{"formula": "ScNbNi2Pb2", "sg": "R3m", "case": "temperature: 300, mass of: Pb, mass: 118.7", "xc": "Boltzmann equation in r2SCAN, with Pb's mass set to 118.7", "orientation-averaged phonon thermal conductivity at 300 K from the Boltzmann transport equation using r²SCAN and a modified mass for one element [W/m·K]": 9.10, "lattice thermal conductivity along the most conductive direction at 300 K (BTE, r2SCAN, atomic mass of one element changed) [W/m·K]": 9.41, "r2SCAN BTE phonon thermal conductivity κph in the direction of poorest heat conduction at 300 K, with one element assigned a different mass [W/m·K]": 8.48, "r2SCAN-BTE phonon thermal conductivity anisotropy factor (highest/lowest direction) at 300 K after changing the atomic mass of one element": 1.11, "r2SCAN BTE isotope-pure κph at T = 300 K, averaged over directions, with one element assigned a different mass [W/m·K]": 9.17, "average frequency-normalised phonon broadening at 300 K from Boltzmann transport in r2SCAN with a modified mass for one element [%]": 0.78}
{"formula": "wolframite InTaO4", "case": "temperature: 300, grain: 20, mass of: Ta, mass: 114.8", "xc": "Boltzmann equation in r2SCAN, with Ta's mass set to 114.8", "orientation-averaged phonon thermal conductivity at 300 K from the Boltzmann transport equation using r²SCAN and a modified mass for one element [W/m·K]": 12.57, "lattice thermal conductivity along the most conductive direction at 300 K (BTE, r2SCAN, atomic mass of one element changed) [W/m·K]": 15.70, "r2SCAN BTE phonon thermal conductivity κph in the direction of poorest heat conduction at 300 K, with one element assigned a different mass [W/m·K]": 9.29, "r2SCAN-BTE phonon thermal conductivity anisotropy factor (highest/lowest direction) at 300 K after changing the atomic mass of one element": 1.69, "r2SCAN BTE isotope-pure κph at T = 300 K, averaged over directions, with one element assigned a different mass [W/m·K]": 12.58, "average frequency-normalised phonon broadening at 300 K from Boltzmann transport in r2SCAN with a modified mass for one element [%]": 1.43}
{"formula": "wurtzite-stannite Cu2CdGeS4", "case": "temperature: 300, mass of: Cu, mass: 107.9", "xc": "Boltzmann equation in r2SCAN, with Cu's mass set to 107.9", "orientation-averaged phonon thermal conductivity at 300 K from the Boltzmann transport equation using r²SCAN and a modified mass for one element [W/m·K]": 3.39, "lattice thermal conductivity along the most conductive direction at 300 K (BTE, r2SCAN, atomic mass of one element changed) [W/m·K]": 3.66, "r2SCAN BTE phonon thermal conductivity κph in the direction of poorest heat conduction at 300 K, with one element assigned a different mass [W/m·K]": 2.92, "r2SCAN-BTE phonon thermal conductivity anisotropy factor (highest/lowest direction) at 300 K after changing the atomic mass of one element": 1.25, "r2SCAN BTE isotope-pure κph at T = 300 K, averaged over directions, with one element assigned a different mass [W/m·K]": 3.43, "average frequency-normalised phonon broadening at 300 K from Boltzmann transport in r2SCAN with a modified mass for one element [%]": 2.05}
{"formula": "Cd1 Mg2 O3", "sg": "P-3m1, no. 164", "case": "temperature: 300, mass of: Cd, mass: 24.3", "xc": "Boltzmann equation in r2SCAN, with Cd's mass set to 24.3", "orientation-averaged phonon thermal conductivity at 300 K from the Boltzmann transport equation using r²SCAN and a modified mass for one element [W/m·K]": 19.08, "lattice thermal conductivity along the most conductive direction at 300 K (BTE, r2SCAN, atomic mass of one element changed) [W/m·K]": 19.23, "r2SCAN BTE phonon thermal conductivity κph in the direction of poorest heat conduction at 300 K, with one element assigned a different mass [W/m·K]": 18.78, "r2SCAN-BTE phonon thermal conductivity anisotropy factor (highest/lowest direction) at 300 K after changing the atomic mass of one element": 1.02, "r2SCAN BTE isotope-pure κph at T = 300 K, averaged over directions, with one element assigned a different mass [W/m·K]": 19.95, "average frequency-normalised phonon broadening at 300 K from Boltzmann transport in r2SCAN with a modified mass for one element [%]": 1.28}
{"formula": "Ho5 Pt2 Te2", "sg": "Cmcm, no. 63", "case": "temperature: 300, mass of: Ho, mass: 16.0", "xc": "Boltzmann equation in r2SCAN, with Ho's mass set to 16", "remark": "without scattering by electrons; metallic, and in good metals electrons carry most of the heat; the lattice part leaves out scattering by electrons, so may be too high", "orientation-averaged phonon thermal conductivity at 300 K from the Boltzmann transport equation using r²SCAN and a modified mass for one element [W/m·K]": 2.21, "lattice thermal conductivity along the most conductive direction at 300 K (BTE, r2SCAN, atomic mass of one element changed) [W/m·K]": 2.86, "r2SCAN BTE phonon thermal conductivity κph in the direction of poorest heat conduction at 300 K, with one element assigned a different mass [W/m·K]": 1.75, "r2SCAN-BTE phonon thermal conductivity anisotropy factor (highest/lowest direction) at 300 K after changing the atomic mass of one element": 1.64, "r2SCAN BTE isotope-pure κph at T = 300 K, averaged over directions, with one element assigned a different mass [W/m·K]": 2.22, "r2SCAN phonon thermal conductivity in the a direction at 300 K from Boltzmann transport theory with one element's mass artificially altered [W/m·K]": 2.86}
{"formula": "Sc2 Si1 Te1", "sg": "R-3m, no. 166", "case": "temperature: 300, mass of: Te, mass: 28.1", "xc": "Boltzmann equation in r2SCAN, with Te's mass set to 28.1", "remark": "without scattering by electrons; metallic, and in good metals electrons carry most of the heat; the lattice part leaves out scattering by electrons, so may be too high", "orientation-averaged phonon thermal conductivity at 300 K from the Boltzmann transport equation using r²SCAN and a modified mass for one element [W/m·K]": 18.76, "lattice thermal conductivity along the most conductive direction at 300 K (BTE, r2SCAN, atomic mass of one element changed) [W/m·K]": 19.48, "r2SCAN BTE phonon thermal conductivity κph in the direction of poorest heat conduction at 300 K, with one element assigned a different mass [W/m·K]": 17.31, "r2SCAN-BTE phonon thermal conductivity anisotropy factor (highest/lowest direction) at 300 K after changing the atomic mass of one element": 1.13, "r2SCAN BTE isotope-pure κph at T = 300 K, averaged over directions, with one element assigned a different mass [W/m·K]": 18.92, "r2SCAN phonon thermal conductivity in the a direction at 300 K from Boltzmann transport theory with one element's mass artificially altered [W/m·K]": 19.48}
{"formula": "Al2 O12 Sn4", "sg": "P-1, no. 2", "case": "temperature: 300, grain: 20, mass of: Sn, mass: 28.1", "xc": "Boltzmann equation in r2SCAN+rVV10, with Sn's mass set to 28.1", "orientation-averaged phonon thermal conductivity at 300 K from the Boltzmann transport equation using r²SCAN and a modified mass for one element [W/m·K]": 4.08, "lattice thermal conductivity along the most conductive direction at 300 K (BTE, r2SCAN, atomic mass of one element changed) [W/m·K]": 4.97, "r2SCAN BTE phonon thermal conductivity κph in the direction of poorest heat conduction at 300 K, with one element assigned a different mass [W/m·K]": 3.28, "r2SCAN-BTE phonon thermal conductivity anisotropy factor (highest/lowest direction) at 300 K after changing the atomic mass of one element": 1.52, "r2SCAN BTE isotope-pure κph at T = 300 K, averaged over directions, with one element assigned a different mass [W/m·K]": 4.09, "average frequency-normalised phonon broadening at 300 K from Boltzmann transport in r2SCAN with a modified mass for one element [%]": 2.39}
{"formula": "As1 Mg1 P1 Si1", "sg": "I212121, no. 24", "case": "temperature: 300, mass of: Si, mass: 116.2", "xc": "Boltzmann equation in r2SCAN, with Si's mass set to 116.2", "orientation-averaged phonon thermal conductivity at 300 K from the Boltzmann transport equation using r²SCAN and a modified mass for one element [W/m·K]": 16.08, "lattice thermal conductivity along the most conductive direction at 300 K (BTE, r2SCAN, atomic mass of one element changed) [W/m·K]": 16.50, "r2SCAN BTE phonon thermal conductivity κph in the direction of poorest heat conduction at 300 K, with one element assigned a different mass [W/m·K]": 15.62, "r2SCAN-BTE phonon thermal conductivity anisotropy factor (highest/lowest direction) at 300 K after changing the atomic mass of one element": 1.06, "r2SCAN BTE isotope-pure κph at T = 300 K, averaged over directions, with one element assigned a different mass [W/m·K]": 16.33, "average frequency-normalised phonon broadening at 300 K from Boltzmann transport in r2SCAN with a modified mass for one element [%]": 0.74}
{"formula": "Cd2 Se3 Te1 Zn2", "sg": "C2, no. 5", "case": "temperature: 300, mass of: Cd, mass: 200.6", "xc": "Boltzmann equation in r2SCAN+rVV10, with Cd's mass set to 200.6", "orientation-averaged phonon thermal conductivity at 300 K from the Boltzmann transport equation using r²SCAN and a modified mass for one element [W/m·K]": 3.67, "lattice thermal conductivity along the most conductive direction at 300 K (BTE, r2SCAN, atomic mass of one element changed) [W/m·K]": 3.81, "r2SCAN BTE phonon thermal conductivity κph in the direction of poorest heat conduction at 300 K, with one element assigned a different mass [W/m·K]": 3.57, "r2SCAN-BTE phonon thermal conductivity anisotropy factor (highest/lowest direction) at 300 K after changing the atomic mass of one element": 1.07, "r2SCAN BTE isotope-pure κph at T = 300 K, averaged over directions, with one element assigned a different mass [W/m·K]": 3.72, "average frequency-normalised phonon broadening at 300 K from Boltzmann transport in r2SCAN with a modified mass for one element [%]": 1.92}
{"formula": "Al1 B1 F2 O3 Sr1", "sg": "P-62c, no. 190", "case": "temperature: 300, mass of: Sr, mass: 137.3", "xc": "Boltzmann equation in r2SCAN, with Sr's mass set to 137.3", "orientation-averaged phonon thermal conductivity at 300 K from the Boltzmann transport equation using r²SCAN and a modified mass for one element [W/m·K]": 1.75, "lattice thermal conductivity along the most conductive direction at 300 K (BTE, r2SCAN, atomic mass of one element changed) [W/m·K]": 1.90, "r2SCAN BTE phonon thermal conductivity κph in the direction of poorest heat conduction at 300 K, with one element assigned a different mass [W/m·K]": 1.43, "r2SCAN-BTE phonon thermal conductivity anisotropy factor (highest/lowest direction) at 300 K after changing the atomic mass of one element": 1.33, "r2SCAN BTE isotope-pure κph at T = 300 K, averaged over directions, with one element assigned a different mass [W/m·K]": 1.79, "average frequency-normalised phonon broadening at 300 K from Boltzmann transport in r2SCAN with a modified mass for one element [%]": 4.73}
{"formula": "Ca1 In2 O4", "sg": "Pnma, no. 62", "case": "temperature: 300, mass of: Ca, mass: 87.6", "xc": "Boltzmann equation in r2SCAN, with Ca's mass set to 87.6", "orientation-averaged phonon thermal conductivity at 300 K from the Boltzmann transport equation using r²SCAN and a modified mass for one element [W/m·K]": 3.41, "lattice thermal conductivity along the most conductive direction at 300 K (BTE, r2SCAN, atomic mass of one element changed) [W/m·K]": 5.58, "r2SCAN BTE phonon thermal conductivity κph in the direction of poorest heat conduction at 300 K, with one element assigned a different mass [W/m·K]": 2.31, "r2SCAN-BTE phonon thermal conductivity anisotropy factor (highest/lowest direction) at 300 K after changing the atomic mass of one element": 2.42, "r2SCAN BTE isotope-pure κph at T = 300 K, averaged over directions, with one element assigned a different mass [W/m·K]": 3.43, "average frequency-normalised phonon broadening at 300 K from Boltzmann transport in r2SCAN with a modified mass for one element [%]": 3.35}
{"formula": "B4 Mg1", "sg": "Pnma, no. 62", "case": "temperature: 300, grain: 20, mass of: Mg, mass: 1.0", "xc": "Boltzmann equation in r2SCAN, with Mg's mass set to 1", "orientation-averaged phonon thermal conductivity at 300 K from the Boltzmann transport equation using r²SCAN and a modified mass for one element [W/m·K]": 72.46, "lattice thermal conductivity along the most conductive direction at 300 K (BTE, r2SCAN, atomic mass of one element changed) [W/m·K]": 93.07, "r2SCAN BTE phonon thermal conductivity κph in the direction of poorest heat conduction at 300 K, with one element assigned a different mass [W/m·K]": 60.50, "r2SCAN-BTE phonon thermal conductivity anisotropy factor (highest/lowest direction) at 300 K after changing the atomic mass of one element": 1.54, "r2SCAN BTE isotope-pure κph at T = 300 K, averaged over directions, with one element assigned a different mass [W/m·K]": 79.64, "average frequency-normalised phonon broadening at 300 K from Boltzmann transport in r2SCAN with a modified mass for one element [%]": 0.50}
{"formula": "α-SrSiO3", "case": "temperature: 300, mass of: Sr, mass: 40.1", "xc": "Boltzmann equation in r2SCAN, with Sr's mass set to 40.1", "orientation-averaged phonon thermal conductivity at 300 K from the Boltzmann transport equation using r²SCAN and a modified mass for one element [W/m·K]": 3.49, "lattice thermal conductivity along the most conductive direction at 300 K (BTE, r2SCAN, atomic mass of one element changed) [W/m·K]": 4.29, "r2SCAN BTE phonon thermal conductivity κph in the direction of poorest heat conduction at 300 K, with one element assigned a different mass [W/m·K]": 3.10, "r2SCAN-BTE phonon thermal conductivity anisotropy factor (highest/lowest direction) at 300 K after changing the atomic mass of one element": 1.38, "r2SCAN BTE isotope-pure κph at T = 300 K, averaged over directions, with one element assigned a different mass [W/m·K]": 3.50, "average frequency-normalised phonon broadening at 300 K from Boltzmann transport in r2SCAN with a modified mass for one element [%]": 2.40}
{"formula": "Ga2 Ge1 S1", "sg": "I-42d, no. 122", "case": "temperature: 300, mass of: S, mass: 79.0", "xc": "Boltzmann equation in r2SCAN+rVV10, with S's mass set to 79", "orientation-averaged phonon thermal conductivity at 300 K from the Boltzmann transport equation using r²SCAN and a modified mass for one element [W/m·K]": 10.42, "lattice thermal conductivity along the most conductive direction at 300 K (BTE, r2SCAN, atomic mass of one element changed) [W/m·K]": 10.60, "r2SCAN BTE phonon thermal conductivity κph in the direction of poorest heat conduction at 300 K, with one element assigned a different mass [W/m·K]": 10.07, "r2SCAN-BTE phonon thermal conductivity anisotropy factor (highest/lowest direction) at 300 K after changing the atomic mass of one element": 1.05, "r2SCAN BTE isotope-pure κph at T = 300 K, averaged over directions, with one element assigned a different mass [W/m·K]": 10.61, "average frequency-normalised phonon broadening at 300 K from Boltzmann transport in r2SCAN with a modified mass for one element [%]": 1.30}
{"formula": "pyrochlore Er2Sn2O7", "case": "temperature: 300, mass of: Er, mass: 75.0", "xc": "Boltzmann equation in r2SCAN, with Er's mass set to 75", "orientation-averaged phonon thermal conductivity at 300 K from the Boltzmann transport equation using r²SCAN and a modified mass for one element [W/m·K]": 4.42, "lattice thermal conductivity along the most conductive direction at 300 K (BTE, r2SCAN, atomic mass of one element changed) [W/m·K]": 4.42, "r2SCAN BTE phonon thermal conductivity κph in the direction of poorest heat conduction at 300 K, with one element assigned a different mass [W/m·K]": 4.42, "r2SCAN-BTE phonon thermal conductivity anisotropy factor (highest/lowest direction) at 300 K after changing the atomic mass of one element": 1.00, "r2SCAN BTE isotope-pure κph at T = 300 K, averaged over directions, with one element assigned a different mass [W/m·K]": 4.43, "average frequency-normalised phonon broadening at 300 K from Boltzmann transport in r2SCAN with a modified mass for one element [%]": 4.50}
{"formula": "cubic BaSnO3", "sg": "Pm-3m", "case": "temperature: 300, mass of: Ba, mass: 40.0", "xc": "Boltzmann equation in r2SCAN, with Ba's mass set to 40", "orientation-averaged phonon thermal conductivity at 300 K from the Boltzmann transport equation using r²SCAN and a modified mass for one element [W/m·K]": 11.26, "lattice thermal conductivity along the most conductive direction at 300 K (BTE, r2SCAN, atomic mass of one element changed) [W/m·K]": 11.26, "r2SCAN BTE phonon thermal conductivity κph in the direction of poorest heat conduction at 300 K, with one element assigned a different mass [W/m·K]": 11.26, "r2SCAN-BTE phonon thermal conductivity anisotropy factor (highest/lowest direction) at 300 K after changing the atomic mass of one element": 1.00, "r2SCAN BTE isotope-pure κph at T = 300 K, averaged over directions, with one element assigned a different mass [W/m·K]": 11.45, "average frequency-normalised phonon broadening at 300 K from Boltzmann transport in r2SCAN with a modified mass for one element [%]": 1.86}
{"formula": "Ruddlesden-Popper Ba2SnO4", "case": "temperature: 300, mass of: Ba, mass: 87.6", "xc": "Boltzmann equation in r2SCAN, with Ba's mass set to 87.6", "orientation-averaged phonon thermal conductivity at 300 K from the Boltzmann transport equation using r²SCAN and a modified mass for one element [W/m·K]": 6.77, "lattice thermal conductivity along the most conductive direction at 300 K (BTE, r2SCAN, atomic mass of one element changed) [W/m·K]": 7.47, "r2SCAN BTE phonon thermal conductivity κph in the direction of poorest heat conduction at 300 K, with one element assigned a different mass [W/m·K]": 5.36, "r2SCAN-BTE phonon thermal conductivity anisotropy factor (highest/lowest direction) at 300 K after changing the atomic mass of one element": 1.39, "r2SCAN BTE isotope-pure κph at T = 300 K, averaged over directions, with one element assigned a different mass [W/m·K]": 6.80, "average frequency-normalised phonon broadening at 300 K from Boltzmann transport in r2SCAN with a modified mass for one element [%]": 2.06}
{"formula": "rock salt SrPo", "case": "temperature: 300, mass of: Po, mass: 127.6", "xc": "Boltzmann equation in r2SCAN, with Po's mass set to 127.6", "orientation-averaged phonon thermal conductivity at 300 K from the Boltzmann transport equation using r²SCAN and a modified mass for one element [W/m·K]": 8.26, "lattice thermal conductivity along the most conductive direction at 300 K (BTE, r2SCAN, atomic mass of one element changed) [W/m·K]": 8.26, "r2SCAN BTE phonon thermal conductivity κph in the direction of poorest heat conduction at 300 K, with one element assigned a different mass [W/m·K]": 8.26, "r2SCAN-BTE phonon thermal conductivity anisotropy factor (highest/lowest direction) at 300 K after changing the atomic mass of one element": 1.00, "r2SCAN BTE isotope-pure κph at T = 300 K, averaged over directions, with one element assigned a different mass [W/m·K]": 8.28, "average frequency-normalised phonon broadening at 300 K from Boltzmann transport in r2SCAN with a modified mass for one element [%]": 1.10}
{"formula": "As1 Ge1 P1 Zn1", "sg": "I212121, no. 24", "case": "temperature: 300, mass of: P, mass: 74.9", "xc": "Boltzmann equation in r2SCAN, with P's mass set to 74.9", "orientation-averaged phonon thermal conductivity at 300 K from the Boltzmann transport equation using r²SCAN and a modified mass for one element [W/m·K]": 22.50, "lattice thermal conductivity along the most conductive direction at 300 K (BTE, r2SCAN, atomic mass of one element changed) [W/m·K]": 23.06, "r2SCAN BTE phonon thermal conductivity κph in the direction of poorest heat conduction at 300 K, with one element assigned a different mass [W/m·K]": 21.67, "r2SCAN-BTE phonon thermal conductivity anisotropy factor (highest/lowest direction) at 300 K after changing the atomic mass of one element": 1.06, "r2SCAN BTE isotope-pure κph at T = 300 K, averaged over directions, with one element assigned a different mass [W/m·K]": 23.31, "average frequency-normalised phonon broadening at 300 K from Boltzmann transport in r2SCAN with a modified mass for one element [%]": 0.56}
{"formula": "Ge1 Sc2 Te1", "sg": "R-3m, no. 166", "case": "temperature: 300, mass of: Te, mass: 54.0", "xc": "Boltzmann equation in r2SCAN, with Te's mass set to 54", "remark": "without scattering by electrons; metallic, and in good metals electrons carry most of the heat; the lattice part leaves out scattering by electrons, so may be too high", "orientation-averaged phonon thermal conductivity at 300 K from the Boltzmann transport equation using r²SCAN and a modified mass for one element [W/m·K]": 17.00, "lattice thermal conductivity along the most conductive direction at 300 K (BTE, r2SCAN, atomic mass of one element changed) [W/m·K]": 17.93, "r2SCAN BTE phonon thermal conductivity κph in the direction of poorest heat conduction at 300 K, with one element assigned a different mass [W/m·K]": 15.13, "r2SCAN-BTE phonon thermal conductivity anisotropy factor (highest/lowest direction) at 300 K after changing the atomic mass of one element": 1.18, "r2SCAN BTE isotope-pure κph at T = 300 K, averaged over directions, with one element assigned a different mass [W/m·K]": 18.25, "r2SCAN phonon thermal conductivity in the a direction at 300 K from Boltzmann transport theory with one element's mass artificially altered [W/m·K]": 17.93}
{"formula": "Al2 Ge1 Se1", "sg": "I-42d, no. 122", "case": "temperature: 300, mass of: Al, mass: 7.0", "xc": "Boltzmann equation in r2SCAN, with Al's mass set to 7", "orientation-averaged phonon thermal conductivity at 300 K from the Boltzmann transport equation using r²SCAN and a modified mass for one element [W/m·K]": 35.25, "lattice thermal conductivity along the most conductive direction at 300 K (BTE, r2SCAN, atomic mass of one element changed) [W/m·K]": 36.77, "r2SCAN BTE phonon thermal conductivity κph in the direction of poorest heat conduction at 300 K, with one element assigned a different mass [W/m·K]": 32.22, "r2SCAN-BTE phonon thermal conductivity anisotropy factor (highest/lowest direction) at 300 K after changing the atomic mass of one element": 1.14, "r2SCAN BTE isotope-pure κph at T = 300 K, averaged over directions, with one element assigned a different mass [W/m·K]": 44.80, "average frequency-normalised phonon broadening at 300 K from Boltzmann transport in r2SCAN with a modified mass for one element [%]": 0.72}
{"formula": "HgIn2GeAs4", "sg": "I-42m", "case": "temperature: 300, grain: 20, mass of: Hg, mass: 112.4", "xc": "Boltzmann equation in r2SCAN+rVV10, with Hg's mass set to 112.4", "remark": "without scattering by electrons; metallic, and in good metals electrons carry most of the heat; the lattice part leaves out scattering by electrons, so may be too high", "orientation-averaged phonon thermal conductivity at 300 K from the Boltzmann transport equation using r²SCAN and a modified mass for one element [W/m·K]": 4.35, "lattice thermal conductivity along the most conductive direction at 300 K (BTE, r2SCAN, atomic mass of one element changed) [W/m·K]": 4.49, "r2SCAN BTE phonon thermal conductivity κph in the direction of poorest heat conduction at 300 K, with one element assigned a different mass [W/m·K]": 4.28, "r2SCAN-BTE phonon thermal conductivity anisotropy factor (highest/lowest direction) at 300 K after changing the atomic mass of one element": 1.05, "r2SCAN BTE isotope-pure κph at T = 300 K, averaged over directions, with one element assigned a different mass [W/m·K]": 4.37, "r2SCAN phonon thermal conductivity in the a direction at 300 K from Boltzmann transport theory with one element's mass artificially altered [W/m·K]": 4.28}
{"formula": "Mg3 Se1 Te2", "sg": "Cc, no. 9", "case": "temperature: 300, mass of: Mg, mass: 112.4", "xc": "Boltzmann equation in r2SCAN+rVV10, with Mg's mass set to 112.4", "orientation-averaged phonon thermal conductivity at 300 K from the Boltzmann transport equation using r²SCAN and a modified mass for one element [W/m·K]": 5.81, "lattice thermal conductivity along the most conductive direction at 300 K (BTE, r2SCAN, atomic mass of one element changed) [W/m·K]": 6.17, "r2SCAN BTE phonon thermal conductivity κph in the direction of poorest heat conduction at 300 K, with one element assigned a different mass [W/m·K]": 5.45, "r2SCAN-BTE phonon thermal conductivity anisotropy factor (highest/lowest direction) at 300 K after changing the atomic mass of one element": 1.13, "r2SCAN BTE isotope-pure κph at T = 300 K, averaged over directions, with one element assigned a different mass [W/m·K]": 5.96, "average frequency-normalised phonon broadening at 300 K from Boltzmann transport in r2SCAN with a modified mass for one element [%]": 1.24}
{"formula": "alpha-Mg2SiO4", "case": "temperature: 300, mass of: O, mass: 79.0", "xc": "Boltzmann equation in r2SCAN, with O's mass set to 79", "orientation-averaged phonon thermal conductivity at 300 K from the Boltzmann transport equation using r²SCAN and a modified mass for one element [W/m·K]": 6.61, "lattice thermal conductivity along the most conductive direction at 300 K (BTE, r2SCAN, atomic mass of one element changed) [W/m·K]": 8.93, "r2SCAN BTE phonon thermal conductivity κph in the direction of poorest heat conduction at 300 K, with one element assigned a different mass [W/m·K]": 4.11, "r2SCAN-BTE phonon thermal conductivity anisotropy factor (highest/lowest direction) at 300 K after changing the atomic mass of one element": 2.17, "r2SCAN BTE isotope-pure κph at T = 300 K, averaged over directions, with one element assigned a different mass [W/m·K]": 6.70, "average frequency-normalised phonon broadening at 300 K from Boltzmann transport in r2SCAN with a modified mass for one element [%]": 1.83}